DFT results

Task: estimate the r2SCAN result for a neutral interstitial argon atom (Arᵢ) in CsAgZrF₆ [P312, no. 149] (27-site supercell).
Answer: displacement d_max of the most displaced host atom 0.136 Å

Q: What does PBEsol+DMFT give for Fe₃CoPdNi [Pm, no. 6]?
A: The calculated band gap is 0.0 eV.

Task: estimate the r2SCAN result for MgGaAlSeS₂Te [P1, no. 1] (remark: doubtful).
Answer: harmonic mean of the directional hole effective masses 1.116 m₀

Task: estimate the r2SCAN result for a V₃CrAl₂C₂(112̄0) slab [P3m1, no. 156] (4.3 Å thin film).
Answer: WF 4.2 eV

Q: What does HSE06 give for a NaBa₂RuO₆(110) slab [Fm3̄m, no. 225] (11.6 Å thin film) (remark: doubtful: it includes the strain energy of another functional's geometry)?
A: The surface energy γ is 0.3 J m-2.

Task: estimate the rev-vdW-DF2 result for Nb₃Mo₃CoAl [R3, no. 146].
Answer: near-Fermi-level density of states (DOS, window half-width ≈ 0.4 eV) 1.077 states/eV per atom, degree of spin polarisation around E_F 0.79 % and maximum atom-resolved spin moment 1.022 μ_B

Q: What does BLYP give for a silicon-for-gallium substitution (SiGa) in LaRh₂GaGe [I4mm, no. 107] (1 out of 5) (remark: doubtful: it includes the strain energy of another functional's geometry)?
A: The substitution energy E_sub is -0.4 eV.

Q: What does HSE06 give for IrAsTe [P2₁3, no. 198]?
A: The E_form is -0.6 eV atom⁻¹.

Experiment gives undoped As2Se3 (monoclinic, P21/c) an optical gap of 2.0 eV (single crystal, 10 K, direct-transition fit to absorption edge).
Q: What does r2SCAN+rVV10 give for a silicon-for-arsenic substitution (SiAs) (site 2 of 2) in α-arsenic(III) selenide (1 out of 16)?
A: The calculated largest energy gap near the Fermi level is 0.796 eV and the calculated HOMO-LUMO gap is 0.000 eV.

Q: What does PBEsol give for the (100) surface of BaGaAlTe4 [P4/nbm] (12.6 Å film)?
A: The calculated band gap is 1.3 eV.

Task: estimate the PBEsol result for MgHgZn₄Te₆ [Cm, no. 8].
Answer: bulk modulus B_0 46 GPa

Task: estimate the r2SCAN result for Ga4AlSb5 [F222].
Answer: near-Fermi-level density of states (DOS, window half-width ≈ 0.4 eV) 0.369 states/eV per atom